- AlBi2Ga (R3m, No. 160): DFT-PBEsol arithmetic mean of the Voigt and Reuss shear moduli 21.44 GPa, polycrystalline Young's modulus (Hill) 55.06 GPa, C11 75.07 GPa, C12 28.54 GPa, C13 24.16 GPa, C33 79.24 GPa
- AsGaIn2Sb2 (Cm, No. 8): DFT-PBE (remark: doubtful) arithmetic mean of the Voigt and Reuss shear moduli 23.59 GPa, polycrystalline Young's modulus (Hill) 59.78 GPa, ν_VRH 0.267, calculated Vickers hardness (empirical relation) 3.562 GPa, longitudinal wave speed cL in a polycrystal 3.722 km s⁻¹, transverse sound velocity vt of the polycrystalline aggregate 2.098 km s⁻¹
- CuAu-I ordered As2GaIn (P-4m2, No. 115): PET-OMAD-S+D3(BJ) (machine-learned potential) arithmetic mean of the Voigt and Reuss shear moduli 28.65 GPa, polycrystalline Young's modulus (Hill) 74.66 GPa, C11 108.9 GPa, C12 28.56 GPa, C13 50.99 GPa, C33 89.95 GPa
- Ga3In2Y3 (P-6m2, No. 187): PET-OMat-S (machine-learned potential) arithmetic mean of the Voigt and Reuss shear moduli 23.14 GPa, polycrystalline Young's modulus (Hill) 59.74 GPa, C11 68.40 GPa, C12 34.63 GPa, C13 32.28 GPa, C33 97.22 GPa